| Compound | Space group | Case | Theory | Result |
|---|---|---|---|---|
| BiIn | P4/nmm | (001)-oriented surface, 10.0 Å slab | MACE-MPA-0 (machine-learned potential) | surface energy 0.1 J/m² |
| ordered Hg$_{0.5}$Zn$_{0.5}$Te | P3m1 | $\mathrm{Sb_{Te}}$ (next to 1 Hg and 3 Zn), substitution level 1/18 | DFT-LDA | substitution energy 1.0 eV |
| wurtzite ZnS | P6$_{3}$mc | (10-10)-oriented surface, 13.0 Å slab | DFT-LDA | surface energy 0.6 J/m² |
| Fe$_{3}$Co$_{3}$LiGe$_{4}$ | R3m | - | rSCAN | density of states within about 0.4 eV of the Fermi level 0.639 states/eV per atom; spin polarisation near the Fermi level -35.78 %; largest spin moment on one atom 2.494 μB |